{"formula": "MgCuGe", "sg": "P4/nmm", "case": "wavelength: 300, thickness: 10", "xc": "GGA-PBEsol", "polarization contrast in reflectance at 300 nm [points]": 4}